Computed values

r2SCAN meta-GGA run on NbTa2VC4 (R3m), (11-20) surface plane, d_slab = 6.2 Å finished: average nearest-neighbour interatomic distance = 2.057 Å, z_max − z_min of the slab's atomic positions = 4.736 Å, minimum distance between any two atoms = 1.915 Å
DFT (PBEsol) run on Al2BaSi2 (I4/mmm), (101) surface plane, d_slab = 12.0 Å finished: average nearest-neighbour interatomic distance = 2.682 Å, z_max − z_min of the slab's atomic positions = 10.77 Å, minimum distance between any two atoms = 2.443 Å
r2SCAN meta-GGA run on AlNi2Hf2Sb (I-42d), (100) surface plane, d_slab = 10.5 Å finished: average nearest-neighbour interatomic distance = 2.500 Å, z_max − z_min of the slab's atomic positions = 8.881 Å, minimum distance between any two atoms = 2.446 Å
DFT (PBEsol) run on CaPtAl2, (11-20) film, about 9 Å thick (on the ordered crystal's own axes), with Mg for the outermost Al finished: average nearest-neighbour interatomic distance = 2.613 Å, geometric thickness (center to center of the outermost atoms) = 6.991 Å, separation between a replacement atom and the closest atom in the rest of the thin film = 2.638 Å
DFT (PBEsol) run on ilmenite-type TiCoO3, (0001) surface plane, d_slab = 9.2 Å finished: average nearest-neighbour interatomic distance = 1.879 Å, z_max − z_min of the slab's atomic positions = 7.524 Å, minimum distance between any two atoms = 1.823 Å
r2SCAN meta-GGA run on RuWNbTa (F-43m), (110) surface plane, d_slab = 9.0 Å finished: average nearest-neighbour interatomic distance = 2.679 Å, z_max − z_min of the slab's atomic positions = 6.695 Å, minimum distance between any two atoms = 2.626 Å
r2SCAN meta-GGA run on Ti4HfC2N3 (I4mm), (110) surface plane, d_slab = 4.3 Å finished: average nearest-neighbour interatomic distance = 2.077 Å, z_max − z_min of the slab's atomic positions = 2.290 Å, minimum distance between any two atoms = 2.032 Å
r2SCAN meta-GGA run on Y4AlCl5 (C2/m), (010) surface, 7.5 Å film finished: average nearest-neighbour interatomic distance = 2.693 Å, z_max − z_min of the slab's atomic positions = 6.925 Å, minimum distance between any two atoms = 2.635 Å
r2SCAN meta-GGA run on CaGa4 (C2/m), (010) surface, 6.1 Å film finished: average nearest-neighbour interatomic distance = 2.611 Å, z_max − z_min of the slab's atomic positions = 4.989 Å, minimum distance between any two atoms = 2.443 Å
r2SCAN meta-GGA run on Nb5IrRh4 (P4/mmm), (101) surface, 8.4 Å film finished: average nearest-neighbour interatomic distance = 2.672 Å, z_max − z_min of the slab's atomic positions = 7.694 Å, minimum distance between any two atoms = 2.584 Å
DFT (PBEsol) run on BaSi (Pnma), (010) surface, 10.2 Å film finished: average nearest-neighbour interatomic distance = 2.862 Å, z_max − z_min of the slab's atomic positions = 8.805 Å, minimum distance between any two atoms = 2.354 Å
r2SCAN meta-GGA run on Pt3Ti2 (Cmcm), (010) surface plane, d_slab = 4.7 Å finished: average nearest-neighbour interatomic distance = 2.546 Å, z_max − z_min of the slab's atomic positions = 2.332 Å, minimum distance between any two atoms = 2.531 Å
r2SCAN meta-GGA run on ZnRh2Y2 (C2/c), (100) surface plane, d_slab = 4.8 Å finished: average nearest-neighbour interatomic distance = 2.548 Å, z_max − z_min of the slab's atomic positions = 2.884 Å, minimum distance between any two atoms = 2.520 Å
HSE06 hybrid DFT run on RbK3Na2As2 (P3m1), (11-20) surface, 8.0 Å film finished: average nearest-neighbour interatomic distance = 3.157 Å, z_max − z_min of the slab's atomic positions = 7.801 Å, minimum distance between any two atoms = 2.864 Å
r2SCAN meta-GGA run on Mo3Al8 (C2/m), (100) surface, 4.5 Å film finished: average nearest-neighbour interatomic distance = 2.604 Å, z_max − z_min of the slab's atomic positions = 3.739 Å, minimum distance between any two atoms = 2.344 Å
r2SCAN meta-GGA run on Au2PdHf (Pmmn), (001) surface plane, d_slab = 10.0 Å finished: average nearest-neighbour interatomic distance = 2.813 Å, z_max − z_min of the slab's atomic positions = 8.310 Å, minimum distance between any two atoms = 2.776 Å
r2SCAN meta-GGA run on Pd2Y7Se2 (Imm2), (010) surface plane, d_slab = 15.2 Å finished: average nearest-neighbour interatomic distance = 2.865 Å, z_max − z_min of the slab's atomic positions = 13.71 Å, minimum distance between any two atoms = 2.718 Å
DFT (PBEsol) run on AlNiCo2 (I-4m2), (100) surface plane, d_slab = 5.4 Å finished: average nearest-neighbour interatomic distance = 2.410 Å, z_max − z_min of the slab's atomic positions = 3.709 Å, minimum distance between any two atoms = 2.378 Å
r2SCAN meta-GGA run on AlZnNi4Hf2 (P-3m1), (11-20) surface plane, d_slab = 10.1 Å finished: average nearest-neighbour interatomic distance = 2.458 Å, z_max − z_min of the slab's atomic positions = 8.206 Å, minimum distance between any two atoms = 2.398 Å
r2SCAN meta-GGA run on RuWB4 (P-6m2), (11-20) surface plane, d_slab = 8.7 Å finished: average nearest-neighbour interatomic distance = 1.897 Å, z_max − z_min of the slab's atomic positions = 7.071 Å, minimum distance between any two atoms = 1.673 Å
HSE06+D3 run on Bi2Sb2STe5 (P2/m), sheet, 1 layer finished: average nearest-neighbour interatomic distance = 2.993 Å, geometric thickness (center to center of the outermost atoms) = 7.431 Å, lattice parameter along the a axis = 4.242 Å, lattice parameter b = 7.345 Å
DFT (PBEsol) run on Au3Sn2Sb, (110) film, about 13 Å thick (on the ordered crystal's own axes), with In for the outermost Sn finished: average nearest-neighbour interatomic distance = 2.727 Å, geometric thickness (center to center of the outermost atoms) = 11.07 Å, separation between a replacement atom and the closest atom in the rest of the thin film = 2.681 Å
r2SCAN meta-GGA run on Ta4CS5 (C2/m), (100) surface plane, d_slab = 7.3 Å finished: average nearest-neighbour interatomic distance = 2.303 Å, z_max − z_min of the slab's atomic positions = 5.037 Å, minimum distance between any two atoms = 2.041 Å
HSE06 hybrid DFT run on AlGaSrSe4 (P4/nbm), (101) surface plane, d_slab = 7.2 Å finished: average nearest-neighbour interatomic distance = 2.437 Å, z_max − z_min of the slab's atomic positions = 6.660 Å, minimum distance between any two atoms = 2.229 Å
r2SCAN meta-GGA run on Sc2PAs (R-3m), (11-20) surface, 7.5 Å film finished: average nearest-neighbour interatomic distance = 2.584 Å, z_max − z_min of the slab's atomic positions = 6.033 Å, minimum distance between any two atoms = 2.532 Å
HSE06 hybrid DFT run on K3BAs2 (C2/c), (110) surface plane, d_slab = 6.3 Å finished: average nearest-neighbour interatomic distance = 2.513 Å, z_max − z_min of the slab's atomic positions = 4.500 Å, minimum distance between any two atoms = 1.861 Å
r2SCAN meta-GGA run on Hg2CdS3 (Cmc21), (100) surface plane, d_slab = 12.4 Å finished: average nearest-neighbour interatomic distance = 2.469 Å, z_max − z_min of the slab's atomic positions = 10.45 Å, minimum distance between any two atoms = 2.354 Å
HSE06 hybrid DFT run on CdNaRbO2 (C2/c), (001) surface plane, d_slab = 9.6 Å finished: average nearest-neighbour interatomic distance = 2.274 Å, z_max − z_min of the slab's atomic positions = 8.603 Å, minimum distance between any two atoms = 2.009 Å
r2SCAN meta-GGA run on Ni3Si4 (R-3m), (11-20) surface plane, d_slab = 9.0 Å finished: average nearest-neighbour interatomic distance = 2.245 Å, z_max − z_min of the slab's atomic positions = 7.293 Å, minimum distance between any two atoms = 2.191 Å
r2SCAN meta-GGA run on SnIrLa (P-62m), (10-10) surface plane, d_slab = 6.4 Å finished: average nearest-neighbour interatomic distance = 2.802 Å, z_max − z_min of the slab's atomic positions = 5.122 Å, minimum distance between any two atoms = 2.666 Å
r2SCAN meta-GGA run on BiGaO4 (Cmmm), (100) surface plane, d_slab = 9.9 Å finished: average nearest-neighbour interatomic distance = 1.989 Å, z_max − z_min of the slab's atomic positions = 8.974 Å, minimum distance between any two atoms = 1.906 Å
r2SCAN meta-GGA run on Ni6Pt2Fe (C2/m), (100) surface plane, d_slab = 7.7 Å finished: average nearest-neighbour interatomic distance = 2.451 Å, z_max − z_min of the slab's atomic positions = 6.517 Å, minimum distance between any two atoms = 2.367 Å